DFT results

PBE run on In2GaSbAs2 (P3m1), neutral antisite arsenic on the gallium sublattice (As_Ga), 24 atoms per supercell, pure elements as reference (remark: doubtful) finished: E_f = 1.28 eV
rev-vdW-DF2 run on ordered NbW0.5Mo0.5S4 (Pmm2), neutral antisite molybdenum on the sulfur sublattice (Mo_S) (site 2 of 4), 24 atoms per supercell, pure elements as reference finished: E_f = 3.82 eV
PBE+D3 run on rhombohedral diantimony tritelluride (R-3m), neutral vacancy on the tellurium sublattice (V_Te) (3-fold site), +2% biaxial (0001) strain, 35-atom supercell, Te-rich conditions finished: E_f = 1.52 eV
PBE run on MgB2Si2 (P21/c), neutral Mg vacancy, 30-atom cell, from the pure elements (remark: doubtful: it includes the strain energy of another functional's geometry) finished: E_f = 1.96 eV
rev-vdW-DF2 run on Mo4STe7 (P3m1), neutral Te vacancy (site 3 of 7), 36-atom cell, from the pure elements finished: E_f = 2.58 eV
vdW-DF run on Hf4CN3 (Pm-3m), neutral vacancy on the carbon sublattice (V_C), 32 atoms per supercell, pure elements as reference (remark: doubtful: it includes the strain energy of another functional's geometry) finished: E_f = 2.08 eV
rev-vdW-DF2 run on HfMoSe3Te (P3m1), neutral O interstitial, 24-atom cell, from the pure elements finished: E_f = -3.59 eV
PBEsol run on Ga2AlP3 (P3m1), neutral vacancy on the phosphorus sublattice (V_P) (next to 3 Al and 1 Ga), 24 atoms per supercell, pure elements as reference (remark: doubtful: it includes the strain energy of another functional's geometry) finished: E_f = 3.86 eV
r2SCAN run on ordered Ta0.5Nb0.5P (Cm), neutral vacancy on the phosphorus sublattice (V_P) (site 2 of 6), 36 atoms per supercell, pure elements as reference finished: E_f = 4.46 eV
optB86b-vdW run on inverse spinel magnesium gallium oxide (Imma), neutral vacancy on the oxygen sublattice (V_O) (next to 3 Ga and 1 Mg), 28 atoms per supercell, pure elements as reference (remark: doubtful: it includes the strain energy of another functional's geometry) finished: E_f = 5.20 eV
r2SCAN+rVV10 run on ordered Mg0.5Cd0.5Sn0.5Si0.5O3 (R3), neutral vacancy on the magnesium sublattice (V_Mg), 70 atoms per supercell, pure elements as reference (remark: doubtful: it includes the strain energy of another functional's geometry) finished: E_f = 9.02 eV
PBEsol run on CsCl-type LuIr, neutral vacancy on the lutetium sublattice (V_Lu), Ir-rich limit, 32-atom supercell finished: E_f = 2.72 eV
PBE run on ordered Si0.125Ge0.875 (P-42m), neutral vacancy on the silicon sublattice (V_Si), -1.5% biaxial (001) strain, 32-atom supercell, Ge-rich conditions finished: E_f = 2.33 eV
PET-OMat-S (machine-learned potential) run on Ge11Si (P3m1), neutral vacancy on the germanium sublattice (V_Ge) (site 4 of 11), Ge-rich limit, 36-atom supercell finished: E_f = 2.37 eV
revPBE run on BeMg2S2Se (P3m1), neutral Be vacancy, 24-atom cell, from the pure elements (remark: doubtful: it includes the strain energy of another functional's geometry) finished: E_f = 3.73 eV
PBE run on Si2GeSn (R3m), neutral Si interstitial, 28-atom cell, from the pure elements finished: E_f = 2.39 eV
PET-OMat-S (machine-learned potential) run on TiRuIr2O8 (Pmmm), neutral antisite ruthenium on the iridium sublattice (Ru_Ir) (site 2 of 2), 24 atoms per supercell, pure elements as reference finished: E_f = -0.82 eV
r2SCAN run on NaZnAs (P4/nmm), neutral vacancy on the zinc sublattice (V_Zn), 24 atoms per supercell, pure elements as reference (remark: doubtful) finished: E_f = 1.40 eV
revPBE+D3(BJ) run on stishovite (silicon(IV) oxide) (P42/mnm), neutral carbon in an interstitial position (C_i), O-rich limit, 24-atom supercell (remark: doubtful: it includes the strain energy of another functional's geometry) finished: E_f = 9.30 eV
PBEsol run on ordered Sc0.6In0.4N (C2/m), neutral vacancy on the indium sublattice (V_In), 30 atoms per supercell, pure elements as reference finished: E_f = 4.70 eV
RPBE run on In3P2As (P3m1), neutral vacancy on the indium sublattice (V_In) (next to 3 As and 1 P), 24 atoms per supercell, pure elements as reference (remark: doubtful: it includes the strain energy of another functional's geometry) finished: E_f = 2.09 eV
SCAN run on ordered Cd0.5Zn0.5O (P-4m2), neutral antisite zinc on the cadmium sublattice (Zn_Cd), 32 atoms per supercell, pure elements as reference (remark: doubtful: it includes the strain energy of another functional's geometry) finished: E_f = -1.19 eV
r2SCAN run on La2Al2I (P63/mmc), neutral antisite lanthanum on the aluminum sublattice (La_Al), 30 atoms per supercell, pure elements as reference finished: E_f = 2.81 eV
PET-OMAD-S (machine-learned potential) run on dipalladium silicide (P31m), neutral antisite silicon on the palladium sublattice (Si_Pd) (4-fold site), Pd-rich limit, 27-atom supercell finished: E_f = 4.63 eV
SevenNet-l3i5 (machine-learned potential) run on ordered In0.5Sc0.5N (P3m1), neutral antisite indium on the scandium sublattice (In_Sc), 36 atoms per supercell, pure elements as reference finished: E_f = 3.48 eV
r2SCAN run on TiIr2Al (P4/mmm), neutral oxygen in an interstitial position (O_i), 32 atoms per supercell, pure elements as reference finished: E_f = -0.32 eV
LDA run on C15 Laves phase BaPd2, neutral oxygen in an interstitial position (O_i), Ba-rich limit, 24-atom supercell (remark: doubtful: it includes the strain energy of another functional's geometry) finished: E_f = -1.76 eV
PET-MAD-S 1.6 (machine-learned potential) run on Ga4Al2P3Sb3 (P-4m2), neutral vacancy on the gallium sublattice (V_Ga) (site 1 of 2), 24 atoms per supercell, pure elements as reference finished: E_f = 2.73 eV
r2SCAN run on γ-zirconium monohydride, neutral vacancy on the zirconium sublattice (V_Zr), Zr-rich limit, 32-atom supercell finished: E_f = 2.91 eV
r2SCAN run on ThTiB4 (Cmmm), neutral vacancy on the titanium sublattice (V_Ti), 24 atoms per supercell, pure elements as reference finished: E_f = 4.04 eV
PBEsol run on Y3Sc5N8 (Pmm2), neutral Sc-on-Y antisite (site 1 of 2), 32-atom cell, from the pure elements finished: E_f = -0.55 eV
PET-OMat-S (machine-learned potential) run on YSc3O6 (R3), neutral vacancy on the scandium sublattice (V_Sc) (site 1 of 3), 40 atoms per supercell, pure elements as reference finished: E_f = 13.00 eV